Ga4CuCoSc2 in #38
functional: r²SCAN
main component V_zz of the EFG tensor at Co: 3.86 ×10²¹ V/m²
cobalt electric field gradient (EFG) asymmetry parameter: 0.28
unsigned quadrupole coupling constant (QCC) of Co: 39.2 MHz
highest NQR transition frequency for Co: 8.32 MHz
main component V_zz of the EFG tensor at Cu: 2.95 ×10²¹ V/m²
copper electric field gradient (EFG) asymmetry parameter: 0.37

BiTi8Sb2 in #12
functional: r²SCAN
46 component of the elastic stiffness tensor in Voigt notation: -0.2 GPa

Ga2CuZr2 in #127
functional: r²SCAN
ΔH_f: -0.53 eV/atom

Al4CuIrCa2 in #38
functional: r²SCAN
Ir 5d orbital occupancy per atom: 8.4
normalized first moment of the occupied Ir 5d projected density of states about E_F: -2.95 eV
Cu 3d orbital occupancy per atom: 9.7
normalized first moment of the occupied Cu 3d projected density of states about E_F: -3.76 eV
Al 3p orbital occupancy per atom: 2.5
normalized first moment of the occupied Al 3p projected density of states about E_F: -2.87 eV

PtPd2Mg6 in #164
functional: r²SCAN
computed band gap E_g: 0.00 eV

Co3K2F8 in #12
functional: r2SCAN+U
m_h* (∥ b): 13 m_0
m_h at 3° to [001]: 19 m_0

Ba9Ge4O in #87
functional: r²SCAN
electron density-of-states effective mass: 0.42 m_0
N_c at room temperature: 6.7e+18 per cm³
energy of the next conduction band above the lowest one: 0.24 eV
effective mass of a hole (m*_h): 1.1 m_0
valence-band density-of-states effective mass: 1.9 m_0
hole effective density of states (Nv) at room temperature: 6.7e+19 per cm³

SnPtO4 in #12
functional: HSE06
computed min. direct gap: 3.85 eV
computed electronic band gap E_g with SOC included: 3.70 eV
computed min. direct gap (incl. SOC): 3.75 eV

K2PbNpCl8 in P2/m
functional: r2SCAN+rVV10
magnetic polarization J: 0.10 T

VNa5O5 in #57
functional: r²SCAN
electron density-of-states effective mass: 16 m_0
N_c at room temperature: 1.5e+21 per cm³
energy of the next conduction band above the lowest one: 0.00 eV
effective mass of a hole (m*_h): 43 m_0
valence-band density-of-states effective mass: 22 m_0
hole effective density of states (Nv) at room temperature: 2.5e+21 per cm³

C12H9Ag3As2N2O12 in #2
functional: r2SCAN+rVV10
H 1s orbital occupancy per atom: 0.5
centre of gravity of the occupied H 1s states with respect to the top of the valence band: -7.19 eV

CsPbYI6 in P312
functional: r2SCAN shifted to the HSE06 gap + spin-orbit coupling
refractive index perpendicular to the c axis at 589 nm: 2.19
refractive index along the c axis at 589 nm: 2.11